Computed values

Q: What does DFT (PBEsol) give for LaGa2 in P6/mmm, No. 191 (constrained to the LaCu2 lattice)?
A: The lowest optical phonon at the zone centre (negative if imaginary) is 64.87 cm⁻¹.

Q: What does SevenNet-0 (machine-learned potential) give for A15 Zr3Au?
A: The lowest optical phonon at the zone centre (negative if imaginary) is 64.79 cm⁻¹.

Q: What does PET-MAD-S 1.6 (machine-learned potential) give for an ultrathin sheet of PtSe2 (-1.5% in-plane biaxial strain)?
A: The lowest optical phonon at the zone centre (negative if imaginary) is 161.1 cm⁻¹.

Task: estimate the PET-OMat-S (machine-learned potential) result for Pb3Ti2S7 in I4/mmm, No. 139.
Answer: lowest optical phonon at the zone centre (negative if imaginary) -147.1 cm⁻¹